DFT results

At the r2SCAN level, Au3Ag2Rb (P6/mmm) shows a density ρ of 11.25 g/cc, an atomisation energy per atom of 2.95 eV atom⁻¹ and a D(EF) of 0.255 per eV per atom. According to r2SCAN, RuP3 (Im-3) has a bulk modulus B of 162 GPa. According to r²SCAN+rVV10, AgTe7 (C2) has a bulk modulus B of 25 GPa. According to r2SCAN, SnGe2N4 (R-3m) has a bulk modulus B of 98 GPa. According to r²SCAN+U, Mn15FeO34N (P1) has a bulk modulus B of 140 GPa. At the r2SCAN level, BaSiF6 (R-3) shows a density ρ of 4.47 g/cc and an atomisation energy per atom of 5.34 eV atom⁻¹. Experiment gives BaSiF6 (R-3m) a density of 4.29 g/cm³ (294 K). At the r²SCAN+rVV10 level, Al4InN5(10-2) surface (P21) shows a surface energy γ of 2.4 J/m². According to Boltzmann equation in the hybrid HSE06, Cd2PI (P41212) has a mode-averaged relative phonon linewidth ⟨Γ/ω⟩ (HSE06 + BTE, 300 K) of 33.00 %. At the r2SCAN level, Nb6PtGe (Pm-3) shows a bulk modulus B of 198 GPa. At the r²SCAN+rVV10 level, SrNaP (P-62m) shows a ΔHf of -1.0 eV atom⁻¹. At the r2SCAN level, Al3Cu12Si4 (I-43d) shows a current spin polarisation (positive for majority spin) of 0.00 %, a smallest principal value of the plasma frequency tensor of 3.35 eV, a ħω_p (largest principal component) of 3.35 eV, a ρ0λ of 19.0 10⁻¹⁶ Ω m², a minimum ρλ over the transport axes of 19.0 10⁻¹⁶ Ω m² and a resistivity–mean free path product along the least favorable axis of 19.0 10⁻¹⁶ Ω m². At the r2SCAN level, Pt2Pd3K4Cs6C10 (Cm) shows a volume per atom of 27 Å³ per atom. According to r2SCAN, Mg3As2I12(0001) surface (P622) has a surface energy γ of 0.0 J/m². At the r2SCAN level, Y2SeS2 (P-3m1) shows a ΔHf of -2.3 eV atom⁻¹. According to r2SCAN, BaLaOF3 (P4/nmm) has a ΔHf of -4.2 eV atom⁻¹. At the r2SCAN level, SnIn2S4 (Fd-3m) shows a ΔHf of -0.6 eV atom⁻¹.